Computed values

We ran DFT (PBEsol) on Na2Mg2AsSb in P4mm, no. 99 (remark: without LO-TO splitting) and found that its top zone-centre optical mode is 293 cm⁻¹. We ran r2SCAN meta-GGA on HfAu2Mg in P4/mmm and found that its in-plane ρλ product is 8.689 10⁻¹⁶ Ω m² and its ρλ product along [001] is 11.96 10⁻¹⁶ Ω m². We ran HSE06 hybrid DFT on HfAuCuAl in F-43m (on the lattice of HfIrCuAl) and found that its theoretical Eg is 0.0 eV. We ran MACE-MPA-0 (machine-learned potential) on Sn2InN in R-3m, no. 166 and found that its average volume per atom is 22 Å³ per atom. When Cu2HgBrCl2I in P1, no. 1 (biaxially strained by +1.6% in the (001) plane, cell otherwise fixed) is calculated with GFN1-xTB (tight binding), the strain energy Es is 1.864 meV per atom and the average in-plane normal stress (+ tensile, − compressive) is 0.637 GPa. We ran PBEsol+DMFT on Nb3CrC4 in Pm-3m, no. 221 (biaxial ε∥ = -1%, (001) plane) and found that its largest lasting magnetic moment of any d shell in the paramagnetic regime is 1.588 μB and its maximum instantaneous local moment of a d shell is 2.407 μB. We ran PET-MAD-S 1.6 (machine-learned potential) on Ti3Pd2 in I4/mmm and found that its Voigt–Reuss–Hill shear modulus is 49.60 GPa, its E_VRH is 131.6 GPa, its elastic modulus C11 is 159.1 GPa, its elastic modulus C12 is 108.5 GPa, its elastic modulus C13 is 112.0 GPa and its elastic modulus C33 is 154.8 GPa. When W2RhAl in I4/mmm, no. 139 (same cell size and shape as W2RhCo) is calculated with SOGGA, the density of states within about 0.2 eV of the Fermi energy is 0.667 states/eV per atom and the average Fermi velocity is 4.297 10⁵ m/s. We ran DFT (PBEsol) on VTi2SiC4 in P3m1, no. 156 and found that its density of states within about 0.2 eV of the Fermi energy is 0.351 states/eV per atom. We ran DFT (PBEsol) on Nb2IrRh in P4/mmm, no. 123 and found that its θD from elastic constants is 373.9 K. When Mg2Cd2Sn2Se5S in Cm, no. 8 is calculated with HSE06 hybrid DFT, the average volume per atom is 23 Å³ per atom. We ran PET-OMAD-S (machine-learned potential) on Ti5W3 in P4/mmm (remark: without LO-TO splitting) and found that its top zone-centre optical mode is 265 cm⁻¹. When Ge5Si3 in Pm, no. 6 (biaxially strained by +3.6% in the (001) plane, cell otherwise fixed) is calculated with HSE06 hybrid DFT (remark: doubtful), the theoretical Eg is 0.5 eV. We ran MACE-MPA-0 (machine-learned potential) on SrPd2Ga in R-3m and found that its formation enthalpy is -0.7 eV per atom. When TaTiWSi6 in Fmm2, no. 42 is calculated with r2SCAN meta-GGA, the average volume per atom is 14 Å³ per atom. We ran r2SCAN meta-GGA on half-Heusler LiAlGe (same cell size and shape as LiAlSi) and found that its ⟨dNN⟩ is 2.559 Å and its mean bond length between the Ge site and its 8 nearest neighbours is 2.559 Å. When Cu2ZrAs2 in P-3m1, no. 164 is calculated with SOGGA11 (remark: without LO-TO splitting), the top zone-centre optical mode is 226 cm⁻¹. When Y2PdCdAl4 in Amm2 is calculated with DFT (PBEsol), the minimum optical phonon frequency ω_min at the Γ point (imaginary modes negative) is 92.47 cm⁻¹, the dimensionless electron–phonon coupling λel-ph is 0.291 and the mean free path le of conduction electrons at room temperature is 7.163 nm. We ran r2SCAN meta-GGA on Hg2Zn3SeTe4 in R3m, no. 160 and found that its minimum optical phonon frequency ω_min at the Γ point (imaginary modes negative) is 19.22 cm⁻¹, its κl,avg (300 K) is 1.207 W/(m K), its lattice thermal conductivity perpendicular to the c axis at room temperature is 1.554 W/(m K) and its Tr(κL)/3 at room temperature with zero isotopic mass variance is 1.228 W/(m K). When BaAgGaSn2 in I4mm, no. 107 is calculated with HISS, the density of states within about 0.2 eV of the Fermi energy is 0.185 states/eV per atom. We ran DFT (PBEsol) on stannite Cu2CdSnS4 and found that its formation enthalpy is -0.4 eV per atom. We ran AM05 on Mg2LaBiO6 in R-3 and found that its formation enthalpy is -2.1 eV per atom. We ran v2-sregTM on Cs3Au3P2 in R-3m, no. 166 and found that its harmonic average of the effective mass of holes over crystal directions is 0.667 m₀. We ran r2SCAN meta-GGA on Sc3HfZr2Ni6 in C2/m, no. 12 and found that its formation enthalpy is -0.4 eV per atom.